First-principles data

Pt2SiY (space group Pnma, No. 62), (201) face
functional: r2SCAN meta-GGA
surface energy per unit area: 1.48 J m⁻²

CuFe5Hf6 (space group Immm, No. 71), (001) face
functional: r2SCAN meta-GGA
surface energy per unit area: 2.12 J m⁻²

CoGaRu (space group P63/mmc, No. 194), (10-10) face
functional: r2SCAN meta-GGA
surface energy per unit area: 1.74 J m⁻²

trifluorochlorosilane (space group P21, No. 4), (40-1) face
functional: r²SCAN+rVV10
surface energy per unit area: 0.10 J m⁻²